At the rev-vdW-DF2 level, W2Al2S5O3 (Imm2) (remark: doubtful) shows a density of states N(E) averaged over approximately E$_F$ ± 0.4 eV of 0.222 states/eV per atom.
At the DFT-PBEsol level, Ga4AlAs5 (R3m) (remark: without LO-TO splitting) shows a highest optical phonon frequency at Γ of 368 cm-1.
According to DFT-PBEsol, kappa-AlCo$_3$C (Pm$\bar{3}$m, No. 221) (remark: without LO-TO splitting) has a highest optical phonon frequency at Γ of 668 cm-1.
At the DFT-r2SCAN level, Ba2SnGeO6 (P21) shows a static dielectric constant κ of 11.0.
At the DFT-PBEsol level, CoMn$_3$B$_2$ (Fmm2, No. 42) shows an incompressibility of 313 GPa.
According to DFT-HSE06, InScYN$_3$ (Imm2, No. 44) (-0.5% (001) biaxial strain) has a theoretical E$_g$ of 2.26 eV.
At the DFT-PBEsol level, SnHfO$_4$ (C2/m, No. 12) shows a mean atomic volume of 13.9 Å³/atom.
At the PET-MAD-S 1.6 (machine-learned potential) level, In$_2$K$_3$I$_5$ (C2/m, No. 12) shows a mean atomic volume of 43.7 Å³/atom.
At the PBE0 level, GaYN$_2$ (P3m1, No. 156) (fixed YAlN$_2$ cell) shows a theoretical direct gap E$_g$,dir of 3.229 eV.
At the BEEF-vdW level, Cd$_3$La$_2$Ca (P4/mmm, No. 123) (fixed CaLa$_2$Zn$_3$ cell) shows a density of states N(E) averaged over approximately E$_F$ ± 0.2 eV of 0.944 states/eV per atom.
At the DFT (LDA) level, SnTa$_2$ (P6$_3$/mmc, No. 194) shows an E$_{form}$ of 0.12 eV per atom.
According to PET-OMat-S (machine-learned potential), CoZr$_5$ (P4/mmm, No. 123) ([100], [001] shear strain component = +3%) has a lowest zone-center optical phonon frequency (negative if imaginary) of 50.41 cm-1.